First-principles data

LiAg3HfTe4 [P-43m, No. 215] by PET-MAD-S 1.6 (machine-learned potential) -> polycrystalline longitudinal sound velocity 2.714 km s⁻¹, S-wave velocity of the polycrystalline material 1.390 km s⁻¹, Debye temperature from elastic constants 148.3 K